{"compound": "kusachiite (copper bismuth oxide)", "method": "r2SCAN+rVV10", "calculated min. direct gap [eV]": 1.36}
{"compound": "cubic OsNiBa2O6", "space_group": "Fm-3m, cubic", "method": "r2SCAN+U", "density [g/cm^3]": 7.88, "formation energy with respect to competing phases [meV/atom]": -28, "total DOS at the Fermi energy [per eV per atom]": 0.60}
{"compound": "β-arsenic telluride", "space_group": "R-3m, rhombohedral", "method": "HSE06", "calculated min. direct gap [eV]": 0.56, "experiment": "As2Te3 (C2/m): band gap 1.0 eV (298 K)"}
{"compound": "orthorhombic FeSI", "space_group": "I212121, orthorhombic", "method": "r2SCAN+rVV10", "calculated band gap [eV]": 0.77}
{"compound": "MnReN2", "space_group": "P63/mmc", "method": "r2SCAN", "average volume per atom [Å3/atom]": 11.1}
{"compound": "rhombohedral HgK4P2", "space_group": "R-3m, rhombohedral", "method": "r2SCAN+D3", "enthalpy of formation [eV per atom]": -0.50}
{"compound": "orthorhombic tin telluride (SnTe)", "space_group": "Pnma, orthorhombic", "method": "HSE06", "calculated min. direct gap [eV]": 0.81, "experiment": "SnTe (Fm-3m): band gap 0.18 eV"}
{"compound": "ZrMoBe4", "space_group": "F-43m", "method": "r2SCAN", "largest site-resolved magnetic moment [Bohr magnetons]": 0.71, "μ_0M_s [T]": 0.22, "absolute spin polarisation at the Fermi level [%]": 42, "magnetic energy difference ΔE = E_other − EFM (lowest-energy other order) [meV per magnetic atom]": 31}
{"compound": "orthorhombic chromium(III) fluoride (CrF3)", "space_group": "Cmcm, orthorhombic", "method": "a test of r2SCAN+U's magnetic order (no splitting calculated)", "HSE06-calculated average altermagnetic (AM) splitting of opposite-spin bands [eV]": 0.000}
{"compound": "K2Fe5O8", "space_group": "P-3", "method": "r2SCAN+U", "enthalpy of formation [eV per atom]": -1.57}
{"compound": "tetragonal PtV", "space_group": "P4/mmm, tetragonal", "method": "PBE", "shear modulus [GPa]": 142.3, "elastic modulus [GPa]": 357}
{"compound": "trigonal Sc3Na3C2Cl4", "space_group": "P-3m1, trigonal", "method": "r2SCAN", "shear modulus [GPa]": 41.5, "elastic modulus [GPa]": 103}
{"compound": "monoclinic CdB6O10", "space_group": "C2, monoclinic", "method": "HSE06", "enthalpy of formation [eV per atom]": -2.31}
{"compound": "LaPtAl", "space_group": "P4/nmm", "method": "r2SCAN", "density [g/cm^3]": 9.02, "cohesive energy [eV per atom]": 5.49, "total DOS at the Fermi energy [per eV per atom]": 0.593}
{"compound": "A15 IrTi3", "method": "PBE", "shear modulus [GPa]": 8.4, "elastic modulus [GPa]": 25}
{"compound": "spinel cobalt chromite", "method": "r2SCAN+U+rVV10", "density [g/cm^3]": 5.22, "formation energy with respect to competing phases [meV/atom]": -72, "experiment": "density 5.2 g/cm³ (spinel, X-ray density)"}
{"compound": "monoclinic NbLiB4", "space_group": "C2/m, monoclinic", "method": "r2SCAN", "average volume per atom [Å3/atom]": 9.0}
{"compound": "tetragonal Ag3PSe4", "space_group": "I-4, tetragonal", "method": "HSE06", "calculated min. direct gap [eV]": 1.77}
{"compound": "TlBiO2Br", "space_group": "P4/mmm", "method": "r2SCAN+rVV10", "density [g/cm^3]": 8.82, "formation energy with respect to competing phases [meV/atom]": 1, "cohesive energy [eV per atom]": 3.57}
{"compound": "hexagonal Os3WB", "space_group": "P63/mmc, hexagonal", "method": "r2SCAN", "average volume per atom [Å3/atom]": 13.0}
{"compound": "orthorhombic magnesium heptaboride (MgB7)", "space_group": "Imma, orthorhombic", "method": "diffusion Monte Carlo on cohesion (with LDA's fixed nodes)", "cohesive energy E_coh from diffusion quantum Monte Carlo [eV per atom]": 5.61}
{"compound": "trigonal strontium digermanide", "method": "HSE06", "density [g/cm^3]": 5.07, "formation energy with respect to competing phases [meV/atom]": -55}
{"compound": "monoclinic potassium tetraiodozincate (K2ZnI4)", "space_group": "P21, monoclinic", "method": "G0W0 with the Bethe-Salpeter equation (from r2SCAN)", "calculated optical gap E_opt from G_0W_0 plus the Bethe-Salpeter equation [eV]": 4.64, "G0W0-BSE energy of the first direct exciton [eV]": 4.64, "calculated binding energy of the exciton associated with the optical gap [eV]": 0.92}
{"compound": "CsCl5", "space_group": "I4/mmm", "method": "r2SCAN", "optical dielectric constant calculated with r2SCAN": 4.60}